Computed values

At the transition-state theory with Eckart tunneling on r2SCAN-D4//ωB97X-D3(BJ) level, the gas-phase ligand-exchange reaction IrCl(CO)3 + SiH2Cl2 → IrH(CO)3 + SiHCl3 (remark: not checked against measurements) shows a log10 k at 100 °C (high-pressure limit, k in cm³ molecule⁻¹ s⁻¹) of -19.3, a log10 k at 200 °C (high-pressure limit, k in cm³ molecule⁻¹ s⁻¹) of -18.5, a log10 k at 300 °C (high-pressure limit, k in cm³ molecule⁻¹ s⁻¹) of -17.9 and a log10 k at 400 °C (high-pressure limit, k in cm³ molecule⁻¹ s⁻¹) of -17.5.
At the r²SCAN level, a Ga atom (bonded to 4 O; 3.29 Å from the defect) at interstitial H (charge +1; as a hydroxyl; nearest metals Ga at 2.4 Å, In at 2.6 Å, Ga at 2.7 Å, Zn at 2.9 Å and Ga at 3.2 Å) in a-InGaZnO (In:Ga:Zn = 1:3:2) (remark: such values missed their lab check; a learned potential made the glass) shows a ⁷¹Ga quadrupole coupling constant (C_Q) of 13.3 MHz and an asymmetry η_Q of the quadrupole coupling tensor of 0.55.
At the r2SCAN+rVV10 level, NaTaO3 perovskite ((111) film, +2% epitaxial strain, P21/c structure) (remark: not checked against measurements) shows a VBM O fraction of 0.99 and a Ta character of the CBM of 0.96.
At the r2SCAN ΔSCF on r2SCAN+rVV10 geometries level, a C atom (bonded to O, and to Ti of the surface) of intact adsorbed CO on TiO2(101) (anatase, clean surface) (adsorption density 0.86 nm⁻²) (remark: not checked against measurements) shows an initial-state contribution to the C 1s core-level shift relative to C bonded to O in gas-phase CO of 1.22 eV.
At the r2SCAN-D4/SMD//B3LYP-D4 level, wet-chemical oxidation of the Si-C bond of Si(OSiH3)2(OH)-CH3 (low-k organosilicate cluster model) by aqueous HO2⁻ (3 additional explicit water molecules, 1 M etchant, stepwise oxidation) (remark: this method missed its lab check; the change with temperature is unreliable) shows a log10 of the Eyring rate constant per bond (s⁻¹) at 80 °C and 1 M etchant of 1.2.
According to r²SCAN, the 12 O atoms (those within 4 Å of the defect) at an O vacancy (charge 0; the missing O was bonded to 3 Ga; nearest metals Ga at 1.4 Å, Ga at 1.7 Å, Ga at 2.5 Å, Ga at 3.3 Å and Ga at 3.4 Å) in Ga2O3 in the amorphous phase (remark: not checked against measurements; a learned potential made the glass) has an average defect-induced change in the initial-state O 1s binding energy of the same atoms of -0.05 eV.
According to PBEsol (partly with r2SCAN force constants) + T-matrix, arsenic-site hydrogen (HAs) in B3 AlAs (neutral, H relaxed off-center, resembling a vacancy-interstitial pair) (remark: not checked against measurements) has a lowest resonant phonon-scattering frequency, sharp or broad, from the scattering phase shifts of 4.2 THz.
At the r2SCAN+rVV10 level, a substrate-free Hf0.5Zr0.5O2 film with a thickness of 8 cation layers, cut parallel to the (011) plane of the polar Pca21 crystal (polar axis: c, ordering: alternate Hf and Zr planes, adsorbate loading per face: 1 NH3 per 37 Å²) (remark: not checked against measurements; includes the effect of the field from its faces' net charge; the bare film is only metastable; it may have no barrier to the lower form; only metastable) shows an E_ads per NH3 on the clean slab (negative if exothermic) of -1.416 eV.
According to rev-vdW-DF2, subsurface F_i at the Si-terminated C49-TiSi2(021) surface (axes a < c < b, the most weakly bound atom of an adsorbed layer of 4.9 F atoms/nm² (4 per cell), with the others left on the surface, most stable site up to 2.37 Å deep) (remark: this method missed its lab check on pure metals; the real surface would probably be partly covered by its own adatoms; metastable, as a structure with a displaced host atom lies over 1 eV lower) has an energy referenced to fluorine adsorbed on the surface of 3.78 eV.
At the HSE06 level, the lanthanum–carbon complex (LaHf–CO) in monoclinic HfO2 (P21/c) (O site surrounded by 3 Hf atoms averaging 2.08 Å away, m_tot(q = +3) = 0 μB, m_tot(q = +2) = 1 μB) (remark: it has rearranged away from the named sites; the host also self-traps holes; such energies were too low in their lab check) shows a vertical transition energy for radiative hole capture, initial charge state +2 of 1.53 eV and a vertical hole photoionization energy of the defect in charge state +3 of 4.35 eV.
According to r²SCAN, B on Ga's site next to interstitial N in wurtzite GaN (P63mc) (charge +1, Cs symmetry, local vibrational mode: the 8th highest of 8, in a phonon gap) has a modal KE fraction (N neighbour, 1.61 Å from defect B) of 0.04, a modal KE fraction (N neighbour, 1.65 Å from defect B) of 0.02 and a vibration angle of the defect's N atom with respect to the c-axis of 87 deg.
According to r2SCAN ΔSCF on r2SCAN+rVV10 geometries, an F atom (bonded to Si of the surface; F-surface Si 1.64 Å) of reacted F2 (split into 2 × F (on Si)) on chlorine-passivated Si(111) surface with one Cl per outermost Si atom (adsorption density 0.87 nm⁻²) (remark: not checked against measurements; other products may be lower) has a F 1s core-electron binding energy shift (ΔCEBE) relative to F bound to F in an isolated F2 molecule of -5.15 eV, a F 1s initial-state shift vs F bound to F in gaseous F2 of -1.47 eV and a final-state part of ΔBE(F 1s) vs. F bonded to F in F2(g) of -3.68 eV.
According to PBE0-D3(BJ) on r2SCAN+rVV10 geometries, the reaction Si-O + H2 → Si-H + H-O of one molecule with one Si-O bond in La2Si2O7 glass (at one typical 1.63 Å bond of the attacked SiO4 unit, leaving O shared by 1 Si and 2 La, its other bonds at 103° and 134° to this one) (remark: a learned potential made the glass) has a calculated E_g (Γ point, unreacted cell without the molecule) of 6.68 eV, a calculated E_g (supercell, Γ, pre-reaction complex) of 6.69 eV and a calculated band gap E_g of the simulation cell (Γ point, product) of 6.63 eV.
According to r²SCAN, a Zn atom (bonded to 4 O; 2.61 Å from the defect) at interstitial H (charge -1; as H on metal; nearest metals Zn at 1.6 Å, Zn at 1.6 Å, Zn at 2.6 Å, Zn at 2.7 Å and Zn at 2.9 Å) in amorphous ternary oxide containing indium and zinc in a mole ratio of 1 to 5 (remark: not checked against measurements; a learned potential made the glass; the structure isn't a minimum in HSE06; usually not the lowest form at this charge; includes a lasting rearrangement of the glass; without the cell's charged background, about 0.2 eV higher per unit of positive charge; with the core hole its sign may differ) has an initial-state Zn 1s core-level shift (CLS) from the mean Zn binding energy in the defect-free film of 0.14 eV and a Zn 1s binding energy shift in the initial-state approximation, relative to the same atom without the defect of 0.19 eV.
According to rev-vdW-DF2, MoF5 adsorbed on F-precovered Mo(110) with 10.7 F atoms per nm² (lateral cell area: 1.12 nm²) (remark: this method missed its lab check on clean surfaces; the layer rearranges into a higher form than its reference, and a lower one may exist; an adsorbed state may be short-lived; it may split as it lands; the layer has a lower arrangement that the search missed) has an E_ad (negative = bound) of -2.64 eV and a change in E_ads with respect to the pristine surface (positive = less strongly bound) of 1.36 eV.
At the r2SCAN+rVV10 level, a neutral Al atom on Ga's site in clean GaAs(001)-c(4×4)β, strained by −3.0% in its plane (lateral cell area of 1.20 nm²) shows an average Al–host bond length for Al in the third atomic layer of 2.46 Å, a mean length of the Al atom's bonds to the host in the fifth atomic layer of 2.42 Å, a mean length of the Al atom's bonds to the host (in the seventh atomic layer) of 2.43 Å and a mean Al–host bond length at a layer-9 site of 2.42 Å.
At the r2SCAN with a full core hole level, an O atom (neighbours Ga at 1.86 Å (which has 4 O), Zn at 2.05 Å (5 O), Ga at 2.06 Å (3 O), In at 2.36 Å (5 O); 2.63 Å from the defect) at an O vacancy (charge 0; the missing O was bonded to 2 In, 1 Ga and 1 Zn; nearest metals Ga at 1.5 Å, Zn at 2.2 Å, In at 2.3 Å, In at 2.8 Å and Ga at 3.3 Å) in amorphous phase of InGaZnO4 (270 K/ps quench) (smeared by 1 eV, energy axis anchored to the peak position measured for ZnO) (remark: not checked against measurements; a learned potential made the glass) shows an O K-edge absorption cross section at the 1st of 3 peaks of 0.82 Mb, an O K-edge absorption cross section at the 2nd of 3 peaks of 1.03 Mb and an O K-edge XANES intensity at the top of peak 3 of 3 (as a cross section) of 0.67 Mb.
According to r2SCAN molecular dynamics, one impact of a neutral 50 eV Ar atom on a-Si3N4 with F and NH after structural rearrangement (incident at 55° from the normal, on a line that passes 0.90 Å from H 0.7 Å above the top and 0.89 Å from N at the top, slab at 0 K) (remark: one trajectory, not a mean; a learned potential made the glass) has a maximum depth d_max of Ar below the topmost host atom (negative above it) of 1.03 Å, a projectile–F distance of closest approach of 2.10 Å, a projectile–H distance of closest approach of 1.58 Å, a projectile–N distance of closest approach of 1.61 Å, a projectile–Si distance of closest approach of 1.86 Å and a maximum recoil energy E_r,max of Si slab atoms of 2.70 eV.
At the BEEF-vdW on rev-vdW-DF2 geometries level, an ordered monolayer of the carboxylic acid C8H8O2 (R-COOH → RCOO* + ½ H2, R = benzyl) on bare Rh(111) substrate (remark: not checked against measurements; a small difference, which magnifies errors) shows a reaction energy per additional molecule as coverage goes from 3.22 to 4.02 nm⁻² (negative if favourable) of -0.5 eV and a reaction energy per additional molecule as coverage goes from 4.02 to 4.60 nm⁻² (negative if favourable) of 1.0 eV.
At the r²SCAN level, Si on Ga's site near the interface of amorphous SiO2 on amorphous InGaZnO4 (6.2 Å into the amorphous InGaZnO4 from interface 2, at a site bonded to 5 O, Fermi level at the VBM of amorphous InGaZnO4, against Si and α-Ga) (remark: one site in one model; not converged with the cell's size; not checked against measurements) shows a defect formation energy in charge state +1 of -4.00 eV.
According to r2SCAN+rVV10, the reaction Mg (adatom) + Al (top layer) → Mg (top layer) + Al (adatom) (incorporation of an adatom) on clean AlAs(110) (1.36 nm² cell) (remark: not checked against measurements) has an energy change on incorporation (negative if favorable) of -0.28 eV.
At the rev-vdW-DF2 level, the band of the antisymmetric C-H stretch of CH3 bonded to N (the lower in wavenumber of 2 such; 8 modes per cell) at the reacting site after the step O-H* + Hf(NMe2)4 → O-Hf(NMe2)3* + HNMe2 on Si0.5Ge0.5(100) with OH at each dimer's Si site and H at its Ge site, arranged on alternate sides of the dimer row (A_cell = 1.2 nm²) (remark: one random arrangement of the alloy; the product may have lower forms) shows an intensity-weighted average harmonic wavenumber of 2902 cm-1.
At the B3LYP-D4/C-PCM with no outer waters level, [Bi(NH2OH)(OH)(H2O)6]2+ in water (distorted dodecahedral, singlet, ligand bound by 1 amine N, protonated at O on N; ligand, in any protonation state: hydroxylamine) shows a harmonic frequency of the highest-energy normal mode of 3844 cm-1.
According to LAK on r2SCAN geometries, an In atom (neighbours O at 2.04, 2.09, 2.12 and 2.12 Å; nearest metal In at 3.10 Å; 3.42 Å from the defect) at interstitial H (charge +1; as a hydroxyl; nearest metals In at 2.6 Å, In at 2.6 Å, In at 2.6 Å, In at 2.7 Å and In at 2.8 Å) in amorphous In2O3 (remark: such values missed their lab check, which had only other elements; a learned potential made the glass) has a ¹¹⁵In NMR quadrupolar coupling parameter C_Q of 218 MHz and an asymmetry η_Q of the quadrupole coupling tensor of 0.23.